First-principles data

| Formula | Symmetry | System | Method | Remark | Substitutional energy [eV] |
|---|---|---|---|---|---|
| AlB3N4 | Pm | mercury on the aluminum site, 1 in 4 | SevenNet-0 (machine-learned potential) | doubtful: it includes the strain energy of another functional's geometry | 5.73 |